Simulation summary

Crystal, Symmetry, Case, Functional, Workfunction [eV]
Si2CGe, Cm, "(010) surface, 5.1 Å film", DFT-PBEsol, 5.1